Formula, Symmetry, Case, Functional, Remark, Result
LaPdSb2, P4/nmm, -, DFT-r2SCAN, -, atomic volume 26.0 A^3/atom
rhombohedral Ti₂SbTe₂, #166, -, HSE06+D3(BJ), -, density of states within about 0.4 eV of the Fermi energy 0.513 states/eV per atom
tetragonal PtPd₉Sn₂, #123, "Bi_Sn, 1 in 4", DFT-PBEsol, -, density of states within about 0.4 eV of the Fermi energy 0.942 states/eV per atom
tetragonal Fe₂GeSi(110) slab, #123, 3.9 Å film, DFT-HSE06, -, density of states within about 0.2 eV of the Fermi energy 0.199 states/eV per atom; spin polarization near the Fermi level 45.51 %; largest on-site spin moment 2.642 Bohr magnetons
WMo₂Se₄Te₂, -, "S_Se (site 2 of 4) in a sheet, 1 in 12", DFT-PBEsol, doubtful, VBM depth below vacuum 5.39 eV
Cd3HgZnS5, R3m, "(11-20) surface, 4.1 Å film", DFT-PBEsol, -, γ_surf 0.31 J m⁻²
rhombohedral La₂YSc, #160, -, DFT-r2SCAN, -, E_form 0.07 eV atom⁻¹
Li3WO3F3, R3, -, DFT-r2SCAN, -, atomic volume 10.2 A^3/atom
hexagonal ScHfPt₄In₂, #187, "v_Sc×, 32-atom cell", r²SCAN+SOC, -, density of states within about 0.4 eV of the Fermi energy 0.489 states/eV per atom
rhombohedral ScAgTe₂(11-20) slab, #160, 8.4 Å film, DFT-r2SCAN, -, VBM depth below vacuum 5.54 eV
trigonal MgScSe₂, #164, "Seᵢ×, 36-atom cell", HSE12s, -, density of states within about 0.4 eV of the Fermi energy 0.218 states/eV per atom
Sc5RhAg4, P4/mmm, -, DFT-r2SCAN, -, atomic volume 19.2 A^3/atom